First-principles data

Task: estimate the MACE-MPA-0 (machine-learned potential) result for GaTaO4 (Cmmm).
Answer: Hill-averaged shear modulus G_H 90.33 GPa, aggregate Young's modulus Y (VRH) 230.9 GPa, Poisson's ratio (Hill) 0.278, longitudinal sound speed in the polycrystalline material 6.177 km/s, polycrystalline shear wave velocity 3.426 km/s and θ_D from elastic constants 506.1 K

Q: What does SevenNet-0 (machine-learned potential) give for HfAuZn4 (P6/mmm, #191)?
A: The Hill-averaged shear modulus G_H is 23.00 GPa, the aggregate Young's modulus Y (VRH) is 64.89 GPa, the elastic stiffness coefficient c11 is 176.9 GPa, the elastic stiffness coefficient c12 is 106.7 GPa, the elastic stiffness coefficient c13 is 85.02 GPa and the elastic stiffness coefficient c33 is 180.8 GPa.

Q: What does PBEsol give for In7PSb6 (I-4m2, #119)?
A: The Hill-averaged shear modulus G_H is 21.16 GPa, the aggregate Young's modulus Y (VRH) is 54.88 GPa, the elastic stiffness coefficient c11 is 77.58 GPa, the elastic stiffness coefficient c12 is 22.96 GPa, the elastic stiffness coefficient c13 is 35.55 GPa and the elastic stiffness coefficient c33 is 62.43 GPa.

Task: estimate the PBEsol result for NaCaCdSb (F-43m, #216).
Answer: Hill-averaged shear modulus G_H 22.03 GPa, aggregate Young's modulus Y (VRH) 54.32 GPa, elastic stiffness coefficient c11 61.28 GPa, elastic stiffness coefficient c12 20.19 GPa and elastic stiffness coefficient c44 23.08 GPa